Simulation summary

- monoclinic Zn2V2O7(111)/rhombohedral LiNbO3(11-20) heterojunction: r²SCAN+rVV10 with HSE06 band edges Ev(Zn2V2O7) - Ev(LiNbO3) 0.84 eV, Ec(Zn2V2O7) - Ec(LiNbO3) -0.74 eV
- amorphous SiO2/largely crystalline HfO2 with an oxide layer of Yb: DFT (r2SCAN) (remark: a learned potential made the glass) threshold-voltage change (ΔVTH) -0.272 V, thickness increment Δt 2.477 Å, energy difference ΔE per cation relative to the parent oxide crystal 0.145 eV